DFT results

crystal, symmetry, theory, remark, energy of mixing from Y3AuZn2Al3 and Y3AuZn2Ga3 in the P-62m structure [meV/atom]
Ga2AlZn2AuY3, Amm2, DFT-LDA, doubtful: it includes the strain energy of another functional's geometry, -3.372